DFT results

| compound | space group | functional | volume [Å³/atom] |
|---|---|---|---|
| Co-Ga compound Co<sub>7</sub>Ga | Fm-3m, No. 225 | PET-OMat-S (machine-learned potential) | 11.2 |
| AlPS<sub>2</sub>Se<sub>2</sub> | P1, No. 1 | DFT-r2SCAN | 24.8 |